Calculated properties

Task: estimate the HSE result for tetragonal Cs₂AmO₄ in No. 139.
Answer: calculated lowest direct bandgap 1.84 eV

Q: What does r²SCAN give for monoclinic LaMoO₄F in No. 14?
A: The average QTAIM atomic volume of La is 18.0 Å3, the average QTAIM atomic volume of Mo is 10.6 Å3, the average QTAIM atomic volume of O is 16.7 Å3 and the average QTAIM atomic volume of F is 15.6 Å3.

Task: estimate the r²SCAN result for tetragonal CrMnPd₄Ga₂ in No. 123.
Answer: reflectivity (450 nm) 50 %, reflectivity (550 nm) 57 %, reflectivity (633 nm) 56 % and reflectivity (650 nm) 55 %

Q: What does r²SCAN give for orthorhombic TiAu₂Zn₂ in No. 63?
A: The volume-normalized absorption cross section of a small nanosphere in water (400–700 nm) is 14 μm²/μm³ and the volume-normalized absorption cross section of a small nanosphere in water (700–1350 nm) is 5.3 μm²/μm³.

Q: What does r2SCAN+rVV10 give for tetragonal LaCuBi₂ in No. 129?
A: The second-order elastic constant C11 is 111 GPa, the second-order elastic constant C12 is 47.5 GPa, the second-order elastic constant C13 is 49.6 GPa, the second-order elastic constant C33 is 79.6 GPa and the second-order elastic constant C66 is 46.9 GPa.

Q: What does r²SCAN give for orthorhombic CaMgNi in No. 62?
A: The minimum magnesium–nickel bond distance d_min is 2.68 Å and the minimum calcium–nickel bond distance d_min is 3.01 Å.

Q: What does r2SCAN+U give for monoclinic Ca₂ScWO₆ in No. 14?
A: The total magnetic moment per atom is 0.10 μB/atom.

Q: What does r2SCAN with spin–orbit coupling give for C11H10Cl2N4OZn in Fdd2?
A: The valence-band spin splitting is 0.00 meV and the spin-splitting energy ΔE (CB) is 0.00 meV.

Q: What does r2SCAN+rVV10 shifted to the HSE06 gap give for PbInCl3 in R-3?
A: The long-wavelength index of refraction is 2.16, the high-frequency dielectric constant is 4.65, the RI at 589 nm is 2.28, the Δn (long-wavelength limit) is 0.089, the double refraction for 589 nm light is 0.151 and the Abbe value is 12.

Q: What does r²SCAN give for orthorhombic Sr₄Pt₃Ga in No. 25?
A: The volume-normalized absorption cross section of a small nanosphere in water (400–700 nm) is 20 μm²/μm³ and the volume-normalized absorption cross section of a small nanosphere in water (700–1350 nm) is 8.6 μm²/μm³.

Q: What does r²SCAN give for orthorhombic Ca₂MgIn in No. 63?
A: The average QTAIM atomic volume of Ca is 17.8 Å3, the average QTAIM atomic volume of Mg is 22.0 Å3 and the average QTAIM atomic volume of In is 62.6 Å3.

Q: What does r2SCAN with spin–orbit coupling give for rhombohedral Tl₂RaS₂ in No. 166?
A: The valence-band spin splitting is 0.00 meV, the linear spin-splitting coefficient for holes is 0.00 eV Å, the spin-splitting energy ΔE (CB) is 0.00 meV and the spin-splitting coefficient α_CB is 0.00 eV Å.